Computed values

When FePtNi6 (space group P4/mmm) (+4.5% equibiaxial strain in (001)) is calculated with DFT-PBEsol, the D(E) averaged from about 0.2 eV below to about 0.2 eV above E_F is 1.308 states/eV per atom, the spin polarization near E_F is -61.96 %, the maximum local spin moment is 2.813 Bohr magnetons, the E(ε) − E(0) is 30.61 meV atom⁻¹ and the direction-averaged in-plane stress σ_ip (positive for tension) is 8.476 GPa.

When Si4Ge3C (space group P-43m) (+1% equibiaxial strain in (111)) is calculated with GFN1-xTB (tight binding), the D(E) averaged from about 0.2 eV below to about 0.2 eV above E_F is 0.124 states/eV per atom, the E(ε) − E(0) is 2.319 meV atom⁻¹ and the direction-averaged in-plane stress σ_ip (positive for tension) is 1.899 GPa.

When VO2 (vanadium dioxide) (space group I41/amd) is calculated with DFT-PBEsol, the D(E) averaged from about 0.2 eV below to about 0.2 eV above E_F is 0.631 states/eV per atom, the spin polarization near E_F is 95.52 % and the maximum local spin moment is 1.034 Bohr magnetons.

When Ti2HfMoSi4 (space group Pmm2) is calculated with DFT (LDA) (remark: doubtful: it relaxed to a cell whose proportions differ from the given one's by over 8%), the D(E) averaged from about 0.2 eV below to about 0.2 eV above E_F is 0.636 states/eV per atom.

When FeCo2NiB4 (space group Amm2) is calculated with DFT-r2SCAN, the D(E) averaged from about 0.2 eV below to about 0.2 eV above E_F is 0.374 states/eV per atom, the spin polarization near E_F is 6.36 % and the maximum local spin moment is 1.189 Bohr magnetons.

When TaNbS5 (space group I4mm) is calculated with DFT-r2SCAN, the D(E) averaged from about 0.2 eV below to about 0.2 eV above E_F is 0.418 states/eV per atom.

We ran DFT-PBE on ordered Ga0.8Al0.2As0.4Sb0.6 (space group R3m) (remark: doubtful) and found that its D(E) averaged from about 0.2 eV below to about 0.2 eV above E_F is 0.030 states/eV per atom.

When Si3C (space group P-4m2) (+3.6% equibiaxial strain in (001)) is calculated with DFT (LDA), the D(E) averaged from about 0.2 eV below to about 0.2 eV above E_F is 0.084 states/eV per atom and the direction-averaged in-plane stress σ_ip (positive for tension) is 7.442 GPa.